Calculated properties

Formula, Symmetry, Case, Method, Remark, Result
SnGe2SiO8, C2/m, -, DFT-PBEsol, -, lowest optical phonon at the zone centre (negative if imaginary) 154.0 cm⁻¹; mean electronic relative permittivity 4.285; mean lattice thermal conductivity at 300 K 16.70 W/(m K); mean lattice thermal conductivity at 300 K with a single isotope of each element 17.17 W/(m K); long-wavelength refractive index (mean over directions) 2.070
La3CuN, P4/mmm, -, PET-OMat-S (machine-learned potential), -, bulk modulus 58 GPa
YSc2Cu3O6, C2/m, -, DFT-PBEsol, doubtful: it relaxed to a cell whose proportions differ from the given one's by over 8%, bulk modulus 141 GPa
half-Heusler HfRhBi, -, -, PET-OMAD-S (machine-learned potential), -, volume 21.2 Å³/atom
vanadium digermanide, I4/mmm, -, DFT-PBEsol, -, energy of formation -0.22 eV/atom
VRh2Pt, P4/mmm, -, LAK, -, mean Fermi velocity 3.320 10⁵ m/s
Fe2Co3Ge, P-3m1, -, vdW-DF-cx, -, net moment 1.65 μB/atom
La6InAgZn4, I4/mmm, uniaxial strain ε = +1.2% along [001], DFT-r2SCAN, -, mean transverse strain -0.464 %
Mg2CdZnSe2S2, C2, -, vdW-DF, -, volume 26.3 Å³/atom
SrSnS2, Cm, -, PET-OMAD-S (machine-learned potential), without LO-TO splitting, top optical phonon 218 cm-1
NbWSe2Te2, P3m1, -, rev-vdW-DF2, without LO-TO splitting, top optical phonon 281 cm-1
GeSi3, Cmcm, -, DFT-HSE06, -, theoretical band gap 1.07 eV
Mg4SSe2Te, R3m, -, DFT-r2SCAN, without LO-TO splitting, top optical phonon 375 cm-1
RuCuAl, P4/nmm, -, DFT-r2SCAN, -, density of states within about 0.2 eV of the Fermi level 0.692 states/eV per atom
MnAu4, I4/m, on the lattice of TiAu4, DFT-r2SCAN, -, mean distance to the nearest neighbour 2.843 Å; mean distance from the Mn site to its 12 nearest neighbours 2.874 Å
selenious anhydride, Pmc2_1, "+3% strain along [010], no Poisson relaxation", HSE06+D3, without LO-TO splitting, top optical phonon 962 cm-1
Y5AsSb4, I4/mmm, -, DFT-PBEsol, -, volume 27.7 Å³/atom
BaGeP, P-6m2, -, PET-MAD-S 1.6 (machine-learned potential), without LO-TO splitting, top optical phonon 195 cm-1
TiNbWAl, P4mm, pressure: 5 GPa, DFT-PBEsol, without LO-TO splitting, top optical phonon 326 cm-1
Ag5Li, Pmmm, at the lattice parameters of Ag5Cu, DFT-HSE06, -, theoretical band gap 0.00 eV
Heusler Co2MnSb, Fm-3m, -, DFT-PBEsol, -, volume 13.0 Å³/atom
EuAgTeF, P4/nmm, -, LDA+U, -, net moment 1.75 μB/atom
TiCu2Al, Fm-3m, +1.6% biaxial strain in the (001) plane, optB88-vdW, without LO-TO splitting, top optical phonon 285 cm-1
Ta4GaInC2, P-6m2, -, DFT-r2SCAN, -, energy of formation -0.54 eV/atom